Computed values

Formula, System, Theory, Remark, Energy of the molecule beside the bond before it reacts (relative to the free gas and the empty glass) [eV]
hybrid organosilica glass (SiCOH) with CH2 substituted for one in four bridging oxygens (simulation cell Si32C16O48H32), "reaction Si-C + H2S → Si-SH + H-C of one molecule with one Si-C bond, one site picked for a low-lying TS, d(Si–C) = 1.85 Å, attacked Si bound to 2 O + 2 C, leaving C to 2 H + 2 Si, ∠Si–C–X = 106°, 111°, 114°", r2SCAN+rVV10, not checked against measurements; the glass is a bond-switching model, -0.60